When the (110) surface of Cs2TlRuF6 [Fm-3m] (13.0 Å film) is calculated with r2SCAN meta-GGA, the maximum spin magnetic moment on a single atom is 0.727 Bohr magnetons.
When Cs2NaTiBr6 [Fm-3m] is calculated with r2SCAN meta-GGA, the maximum spin magnetic moment on a single atom is 0.936 Bohr magnetons.
We ran TM on CsNpCuS3 [Cmcm] and found that its maximum spin magnetic moment on a single atom is 3.141 Bohr magnetons.
When Li2CrF6 [P42/mnm] is calculated with LDA+U, the maximum spin magnetic moment on a single atom is 1.931 Bohr magnetons.